Computed values

Sc4InSnN2 in P-6m2 by r2SCAN meta-GGA → elastic constant (C11) 224 GPa, elastic constant (C12) 64.7 GPa, elastic constant (C13) 53.1 GPa, elastic constant (C33) 227 GPa, elastic constant (C44) 72.2 GPa
BaMnGa2Ge in P4/mmm, tetragonal by r2SCAN meta-GGA → electrons per atom (filled shells, Ga 4p) 2.2, band centre from the Fermi level (filled shells, Ga 4p) -2.71 eV, electrons per atom (filled shells, Ge 4s) 1.6, band centre from the Fermi level (filled shells, Ge 4s) -8.58 eV, electrons per atom (filled shells, Ge 4p) 3.0, band centre from the Fermi level (filled shells, Ge 4p) -2.70 eV
Na3Ho2ErS6 in C2/m, monoclinic by r2SCAN meta-GGA → electron density of states mass 1.4 m_e, effective density of conduction states at 300 K 4.1e+19 per cm³, distance to the next conduction band 0.44 eV, hole mass 0.97 m_e, hole density of states mass 1.9 m_e, effective density of valence states at 300 K 6.6e+19 per cm³
SrAg2Al in P6_3/mmc, hexagonal by r2SCAN meta-GGA → reflectance (450 nm) 62 %, reflectance (550 nm) 59 %, reflectance (633 nm) 58 %, reflectance (650 nm) 59 %
AgCuIn2S4 in I-42m, tetragonal by HSE06 hybrid DFT → calculated least direct gap 1.08 eV, calculated band gap with spin-orbit coupling 1.07 eV, calculated least direct gap with spin-orbit coupling 1.07 eV
RbY(NH2)4 in C2/c by r2SCAN meta-GGA → mean electron effective mass 0.49 electron masses
Ni(NH3)4(SCN)2 in C2/m by r2SCAN+rVV10 → nearest neighbours (N–H) 1.02 Å, nearest neighbours (C–N) 1.17 Å, nearest neighbours (C–S) 1.63 Å, nearest neighbours (Ni–N) 2.04 Å
C9H6DyN3O7 in P-1 by HSE06 hybrid DFT (remark: 4f levels left out) → calculated band gap 3.2 eV
Li2PaCl6 in P42/mnm by r2SCAN meta-GGA → electron density of states mass 19 m_e, effective density of conduction states at 300 K 2e+21 per cm³, distance to the next conduction band of its spin 0.00 eV, distance to the conduction bottom of the other spin 0.33 eV, hole density of states mass 26 m_e, effective density of valence states at 300 K 3.3e+21 per cm³
Nb2Fe5SiB2 in P4/mbm by r2SCAN meta-GGA → electrons per atom (filled shells, Nb 4d) 4.1, band centre from the Fermi level (filled shells, Nb 4d) -3.20 eV, electrons per atom (filled shells, Fe 3d) 7.0, band centre from the Fermi level (filled shells, Fe 3d) -2.10 eV, electrons per atom (filled shells, Si 3p) 2.9, band centre from the Fermi level (filled shells, Si 3p) -4.48 eV
La2ScGa2 in C2/m, monoclinic by r2SCAN meta-GGA → elastic constant (C46) -2.4 GPa
NbCoRh2 in P4/mmm by r2SCAN meta-GGA → quadrupole coupling size (Co) 41.0 MHz, highest NQR line (Co) 8.77 MHz, field gradient Vzz (Rh) 6.03 ×10²¹ V/m², field gradient's asymmetry (Rh) 0.98
NbVW2 in F-43m, cubic by r2SCAN meta-GGA → mean Bader basin volume (Nb) 14.5 Å³, mean Bader basin volume (V) 11.0 Å³, mean Bader basin volume (W) 18.6 Å³
Cs2CeBr4Cl2 in C2/m, monoclinic by r2SCAN+rVV10 shifted to the HSE06 gap → refractive index at long wavelengths 1.87, electronic permittivity 3.51, refractive index at 589 nm 1.97, birefringence at long wavelengths 0.074, birefringence at 589 nm 0.117, onset of direct absorption at 1 per μm 2.82 eV
RbPmSe2 in R-3m, rhombohedral by r2SCAN+rVV10 shifted to the HSE06 gap → refractive index at 589 nm (across c) 2.48, refractive index at 589 nm (along c) 2.31
YPt3Al5 in Pnma, orthorhombic by r2SCAN meta-GGA → formation energy -1.1 eV per atom
TiGeVO6 in P4_2nm, tetragonal by r2SCAN+U → mean electron effective mass 12.00 electron masses
RbAg2TiF8 in P-1, triclinic by r2SCAN meta-GGA → field gradient Vzz (Rb) 7.57 ×10²¹ V/m², field gradient's asymmetry (Rb) 0.81, quadrupole coupling size (Rb) 24.4 MHz, highest NQR line (Rb) 13.5 MHz, field gradient Vzz (Ag) 5.79 ×10²¹ V/m², field gradient's asymmetry (Ag) 0.32
Sr2CoIr in R3m, rhombohedral by r2SCAN+rVV10 → field gradient Vzz (Co) 3.06 ×10²¹ V/m², field gradient's asymmetry (Co) 0.00, quadrupole coupling size (Co) 31.1 MHz, highest NQR line (Co) 6.65 MHz
C5H12ClNO in P21/c by r2SCAN+rVV10 → electrons per atom (filled shells, C 2p) 2.9, band centre from the valence band top (filled shells, C 2p) -3.97 eV, electrons per atom (filled shells, H 1s) 0.6, band centre from the valence band top (filled shells, H 1s) -4.84 eV, electrons per atom (filled shells, O 2p) 4.8, band centre from the valence band top (filled shells, O 2p) -3.25 eV
Na3Ce2SmS6 in C2/m, monoclinic by r2SCAN meta-GGA (remark: 4f levels left out) → energy above hull 1 meV/atom, density 3.91 g/cm³, net moment without the 4f moments of Sm 2 μB per formula unit
Sc2ZrIr in Pnma, orthorhombic by r2SCAN meta-GGA → calculated band gap 0.0 eV
cubic Rb2SnBr6 by r2SCAN+rVV10 → distance to the next valence band 0.00 eV
RbCeHgTe3 in Cmcm, orthorhombic by r2SCAN+rVV10 → energy above hull 0.0 meV/atom, cohesive energy 3.42 eV/atom, density 6.14 g/cm³, formation energy with spin-orbit coupling -1.189 eV/atom